ferroelastic lead phosphate by r2SCAN+rVV10 → electrons per atom (filled shells, Pb 6s) 1.9, band centre from the valence band top (filled shells, Pb 6s) -5.11 eV, electrons per atom (filled shells, Pb 6p) 0.9, band centre from the valence band top (filled shells, Pb 6p) -3.85 eV, electrons per atom (filled shells, P 3p) 1.0, band centre from the valence band top (filled shells, P 3p) -5.16 eV
Sc5RhPt2 (Pbam) by r²SCAN → electrons per atom (filled shells, Sc 3d) 1.8, band centre from the Fermi level (filled shells, Sc 3d) -2.12 eV, electrons per atom (filled shells, Rh 4d) 8.5, band centre from the Fermi level (filled shells, Rh 4d) -2.92 eV, electrons per atom (filled shells, Pt 5d) 9.0, band centre from the Fermi level (filled shells, Pt 5d) -3.71 eV